vitreous Si4O5N2, one HF molecule, energetically preferred site in one glass model, centered 2.69 Å from the nearest atom of the unperturbed network, closest approach H–N at 1.73 Å by r²SCAN on r²SCAN+rVV10 geometries (remark: not checked against measurements; a learned potential made the glass; for the intact gas, which may also react with the glass) => solution energy (relative to the free gas, negative if bound) -0.44 eV
wurtzite-type GaN with gadolinium substituted on 41.7% of the cation sites, 0 GPa, Ga28Gd20N48 quasirandom supercell, single configuration by HSE06 (remark: this method missed its lab check; 4f levels left out) => calculated band gap Eg (counting any defect levels) 2.7 eV
N on Se's site in free-standing monolayer WSe2 (2H) under 2% biaxial tension by rev-vdW-DF2 (remark: such values missed their lab check) => (+/0) CTL above the VBM -0.13 eV, (+/0) CTL below the CBM 1.50 eV, (+1/0) charge transition level relative to the vacuum level -5.53 eV, (0/-) CTL above the VBM 0.73 eV, (0/-) CTL below the CBM 0.64 eV, (0/-1) charge transition level relative to the vacuum level -4.67 eV
amorphous form of HfOF2, reaction HfBr* + F* + SiBr4(g) → HfBr2* + SiFBr3(g) at a top Hf atom (originally bonded to 6 F), 1.39 nm^2 surface supercell by HSE06-D3(BJ)//r²SCAN+rVV10 (remark: not checked against measurements; one site of one small amorphous model) => reaction energy ΔE for taking up the ligand -0.47 eV
reduced-density amorphous InGaZnO4 (ρ = 4.75 g cm⁻³), O atom (neighbours Ga at 1.80 Å (which has 4 O), Zn at 1.90 Å (4 O), Zn at 2.01 Å (4 O); 1.72 Å from the defect) at an O vacancy (charge +2; the missing O was bonded to 1 In, 1 Ga and 1 Zn; nearest metals Zn at 1.7 Å, In at 2.3 Å, Ga at 2.3 Å, Ga at 3.3 Å and Zn at 3.5 Å), broadening width 1 eV, energies corrected to reproduce the experimental peak in ZnO by LAK with a full core hole on r²SCAN geometries (remark: such values missed their lab check; a learned potential made the glass) => X-ray absorption onset E_onset at the O K edge (0.25 Mb criterion) 531.71 eV, O K-edge XAS centroid (528–548 eV) 538.44 eV, energy position of peak 1 of 2 in the O K-edge X-ray absorption near-edge structure 534.6 eV, energy of the 2nd of 2 maxima in the oxygen K-edge X-ray absorption spectrum 546.0 eV
bare NiAl(110), C atom (in C2H6In; bonded to 3 H and In; one of 2 alike) of reacted InMe3 (split into C2H6In (on Al and Ni) and CH3 (on Al and Ni)), coverage 1.08 per nm² by RPBE ΔSCF on r²SCAN+rVV10 geometries (remark: its lab check passed, but had no case like this; other products may be lower) => C 1s binding energy (referenced to the Fermi level, calibrated to one measured line) 283.23 eV
ferroelectric lithium metatantalate, As_Ta by r²SCAN with HSE06 band edges => ZPL energy for hole capture by the -2 charge state 3.39 eV, lattice relaxation energy for hole capture by the -2 charge state 1.07 eV, mean phonon energy Eph for capture of a hole by the -2 charge state 81 meV, lower limit of the Huang-Rhys parameter for hole capture at q = -2 13.2, classical hole capture barrier (q = -2) 1.26 eV, photoluminescence linewidth at 300 K for recombination of a valence-band hole with the defect in charge state -2 0.73 eV
SiH2N(CH3)2* fragmentation step giving N(CH3)2* + SiH2* on a NiSi(111) slab with an Ni/Si mixed termination by harmonic transition-state theory on RPBE//rev-vdW-DF2 => lg(k_fwd/s⁻¹) at 200 °C 6.9, lg(k_fwd/s⁻¹) at 300 °C 8.0, lg(k_fwd/s⁻¹) at 400 °C 8.8, lg(k_rev/s⁻¹) at 300 °C, site-normalised, unit coverages 4.6
alpha-quartz silicon(IV) oxide [P3_221], Mg_Si, lowest-energy configuration for each charge state by DD-r²SCAN (remark: the supercell may bias an open shell's anisotropy; not checked against measurements) => biaxial strain coefficient of the formation energy ((001) plane, tensile strain positive) in charge state -1, Fermi energy at the valence-band maximum -92 meV/%, strain derivative of the defect formation energy for uniaxial stress along [100] (tensile strain positive), charge state -1, EF at the VBM, minimum over defect orientations -59 meV/%, max. dE_f/dε over orientations (uniaxial stress ∥ [100], tensile ε > 0, q = -1, EF = E_VBM) -1 meV/%
non-crystalline In–Ga–Zn oxide with [In]:[Ga]:[Zn] = 2:1:2, O atom (bonded to 1 Ga and 3 Zn at 1.85 to 2.08 Å), pristine structure from quench run 3 by r2SCAN (remark: such values missed their lab check; a learned potential made the glass) => nuclear quadrupole coupling constant C_Q of ¹⁷O -2.82 MHz, ηQ 0.72
C [Fd-3m], N on C's site, in its lowest form at each charge by HSE06 => isotropic elastic dipole in charge state +1 with the Fermi level at the VBM (positive for lattice expansion) -1.0 eV
surface reaction CH2CO_ads → CH2_ads + CO_ads over Mo(111) by rev-vdW-DF2 (remark: not checked against measurements) => ΔE of reaction with adsorbates at infinite separation 0.04 eV
Si2N2O [Cmc21], vacancy of O next to a vacancy of O, charge -1, spin 1/2, about Cs symmetry, nucleus: Si with 1 O at 1.64 Å and 3 N at 1.72 to 1.73 Å, 3.07 Å from the atom with the most spin, mean of 2 alike by HSE06 => net spin within the atom's Voronoi cell 0.013 electrons, PAW-sphere s spin population of the atom 0.006 electrons, p contribution to the site's PAW-sphere spin magnetisation 0.006 electrons
random bcc Mo0.917Nb0.083 at a shear displacement of b/2 on the (110) plane (b = 1/2[1-11]), segregation-free by PBEsol on r²SCAN geometries (remark: not checked against measurements) => generalized stacking fault energy per unit area 1547 mJ/m²
hydroxylated α-Al2O3(0001) (15.3 bridging OH/nm²), surface O atom (bonded to H and Al, and to Sn of the adsorbate; donating 2 H bonds to O; 0.3 Å above the adsorbate-free surface's top heavy atom) beside intact adsorbed SnCl4, coverage 0.73 × 10¹⁴ cm⁻² by r²SCAN ΔSCF on r²SCAN+rVV10 geometries (remark: its lab check passed, but had no case like this; a bond of the surface opens) => O 1s core-electron binding energy (CEBE) from the adsorbate-free substrate's vacuum level on a scale anchored to one measured line 536.61 eV, O 1s binding energy shift relative to the substrate peak 2.37 eV, initial-state O 1s chemical shift referenced to the substrate signal 2.43 eV, core-hole screening contribution to the O 1s BE shift relative to the substrate signal -0.06 eV
gas-phase reaction [Li(NMe2)]2 → 2 Li(NMe2) by ωB97M(2)//PBE0-D3(BJ) (remark: not checked against measurements) => 298 K dissociation enthalpy 230.4 kJ/mol
gas-phase reaction MoF5 + SiH4 → MoHF4 + SiH3F by PBE0-D3(BJ) (remark: not checked against measurements) => ΔH_rxn at 298 K -22.4 kJ/mol, ΔrS(298 K, 1 bar) 11 J/(mol K)
gaseous Hf(NMe2)3(OH)⁻, doublet, anion of: tris(dimethylamido)(hydroxo)hafnium by ωB97X-D3(BJ) (remark: more diffuse functions might bind the anion more; the ion is at best metastable) => zero-point energy 6.963 eV
gaseous MoO2I, name: iododioxomolybdenum by ωB97M-V//ωB97X-D3(BJ) (remark: not checked against measurements; probably a little low, as the bonds to iodine come out too short) => vertical electron detachment energy of the anion 3.08 eV
Cl/β-antimonene (adatom on a free-standing monolayer) by r²SCAN+rVV10 (remark: not checked against measurements) => neutral defect formation energy referenced to Cl2 gas -0.71 eV
rutile-type TiO2 with 1 substitutional Mg on the Ti sublattice and 1 vacancy on the O sublattice per 8-formula-unit cell, lowest-energy configuration found, (101) film coherently strained to MoO2, space group P1, ideal rutile axes by r²SCAN+rVV10 (remark: not checked against measurements; for one orientation of the dopants; undoped rutile TiO2 comes out much too soft; includes local shifts around the defects) => average polar displacement of Ti along a 0.007 angstrom, average Ti polar off-centering along b 0.017 angstrom, average polar displacement of Ti along c 0.076 angstrom
S-on-Mo substitutional defect in suspended monolayer 2H-MoS2 subjected to 2% equibiaxial tension by HSE06 (remark: such values missed their lab check) => (0/-) CTL above the VBM 1.40 eV, (0/-) CTL below the CBM 0.35 eV, (0/-1) charge transition level relative to the vacuum level -4.88 eV
gas-phase ligand exchange ScCp2Cl + AlH3 → ScHCp2 + AlH2Cl by collision-limit rate theory on PW6B95-D3(BJ)//ωB97X-D3(BJ) (remark: not checked against measurements; no saddle was found, and the real rate may be far lower; the pair may be trapped as a complex) => log10 of an upper limit on the rate constant (cm³ molecule⁻¹ s⁻¹) at 100 °C in the high-pressure limit -16.7, log10 of an upper limit on the rate constant (cm³ molecule⁻¹ s⁻¹) at 200 °C in the high-pressure limit -14.9, log10 of an upper limit on the rate constant (cm³ molecule⁻¹ s⁻¹) at 300 °C in the high-pressure limit -13.8, log10 of an upper limit on the rate constant (cm³ molecule⁻¹ s⁻¹) at 400 °C in the high-pressure limit -13.0
monoclinic hafnium(IV) oxide [P2_1/c], Ti_Hf–H_i, lowest-energy configuration for each charge state by HSE06 (remark: the pair may not be bound; the supercell may bias an open shell's anisotropy; not checked against measurements) => biaxial strain coefficient of the formation energy ((001) plane, tensile strain positive) in charge state -2, Fermi energy at the valence-band maximum -93 meV/%, dE^f/dε under [100] uniaxial tension, charge state -2, EF = EV -104 meV/%
gaseous PH2(NEtMe), name: (ethylmethylamino)phosphine by binary-encounter-Bethe (BEB) theory on Hartree-Fock orbitals with an ωB97M-V threshold (remark: not checked against measurements) => ⟨σ_ion v⟩ for Maxwellian electrons at kT_e = 2 eV 5e-16 m³/s, ⟨σ_ion v⟩ for Maxwellian electrons at kT_e = 3 eV 3.4e-15 m³/s, ⟨σ_ion v⟩ for Maxwellian electrons at kT_e = 5 eV 2e-14 m³/s, ⟨σ_ion v⟩ for Maxwellian electrons at kT_e = 10 eV 1e-13 m³/s
zinc telluride (ZnTe) [F-43m], cobalt on a zinc site at a coherent twin boundary (CTB) on (111), rotational twin, charge state 0 by r2SCAN => cobalt Bader net charge at the nearest site to the fault plane 0.60 e, shortest interatomic distance from Co at the site adjacent to the fault plane (closest site) 2.604 angstrom, Bader charge on Co in the bulk-like region far from the fault 0.60 e, nearest-neighbor distance of Co far from the fault 2.604 angstrom, relaxation volume Ω_rel in the bulk-like region distant from the fault -3.7 Å³
clean (110) surface of tungsten, reaction AlMe2(OiPr) → AlC4H10O* + CH3* (AlMe2(OiPr) = isopropoxodimethylaluminium) at a full inhibitor layer of aniline (bound by aniline → C6H6N* + ½ H2; 2.0 per nm²), 10 Pa gas pressure, 1.48 nm² cell by transition-state theory on rev-vdW-DF2//r²SCAN+rVV10 (remark: not checked against measurements; a higher saddle may lie on the way; with estimated vibrations) => Arrhenius activation energy of the surface reaction starting from the adsorbed state at 250 °C 0.17 eV, log10 of the rate constant from the adsorbed state in s⁻¹ at 250 °C 11.4, common logarithm of the rate coefficient for the reverse process (per second) at 250 °C 10.1, lg(rf / s⁻¹) per site, reverse reaction excluded, T = 250 °C 4.3
β-Si3N4(0001) with 6.0 NH2 and 6.0 NH per nm², gain peak (mostly the C-H stretch of CH3 bonded to N) in the infrared difference spectrum (after less before, reacting groups only, field normal to the surface, 20 cm-1 line width) of the step N-H* + SiMe2(NMe2)2 → N-SiMe(NMe2)2* + CH4, 1.5 nm² cell by r²SCAN+rVV10 (remark: not checked against measurements; the product may have lower forms) => IR intensity increase ΔI per cell, as one line of the same peak height 120 km/mol
amorphous In-Ga-Zn oxide (In:Ga:Zn = 1:3:2), Ga atom (bonded to 4 O at 1.83 to 1.91 Å), defect-free, quenched sample 4 by LAK on r²SCAN geometries (remark: such values missed their lab check; a learned potential made the glass) => quadrupole interaction constant C_Q of the ⁷¹Ga nucleus -9.3 MHz
amorphous Ga-Zn oxide (Ga:Zn = 1:5), O vacancy (charge +1; the missing O was bonded to 1 Ga and 2 Zn; nearest metals Ga at 1.7 Å, Zn at 1.9 Å, Zn at 2.3 Å, Zn at 3.3 Å and Zn at 3.6 Å) by HSE06 (remark: not checked against measurements; a learned potential made the glass; the structure isn't a minimum in HSE06) => energy of charge state q minus the mean energy of states q−1 and q+1 (q is never stable when positive) 0.60 eV
reaction Ru(dmpd)2* + O* → Ru(CH3C(CH)CHC(CH2)CH3)(dmpd)* + OH* on Ru(10-15), dmpd: 2,4-dimethylpentadienyl by harmonic transition-state theory on r²SCAN+rVV10//rev-vdW-DF2 (remark: the same calculation in rev-vdW-DF2 missed its lab check on barriers; a much lower path may exist) => log10 of the forward rate coefficient in s⁻¹ per surface site at 200 °C, for unit coverages of the reactants -3.6, log10 of the forward rate coefficient in s⁻¹ per surface site at 300 °C, for unit coverages of the reactants -0.8, log10 of the forward rate coefficient in s⁻¹ per surface site at 400 °C, for unit coverages of the reactants 1.1, lg(k_rev/s⁻¹) at 300 °C, site-normalised, unit coverages -12.1
bilayer of MoSSe (S-Mo-Se from the bottom) in AbA BaB stacking, stacking notation starts at the bottom, capitals mark anions by r²SCAN+rVV10 (remark: not checked against measurements) => electrostatic potential step Δφ across the slab (vacuum above minus below) 1395.8 mV, net number of electrons transferred per unit area from the lower layer to the upper layer 2.69 ×10¹² cm⁻²